DFT results

The band of the O-H stretch of weakly hydrogen-bonded OH bonded to Si (one mode per cell) at the reacting site after the step O-H* + O-Si(nPr)Cl2* → (O)2Si(nPr)Cl* + HCl (earlier: Si(nPr)Cl3 binds at O-H and loses Cl as HCl) on amorphous SiO2 with 4.1 OH/nm² (1.5 nm² per periodic cell) was studied in rev-vdW-DF2 (remark: not checked against measurements; one small patch, and a learned potential made the glass; the product may have lower forms), where its surface-normal component of the infrared intensity per cell equals 71 km/mol.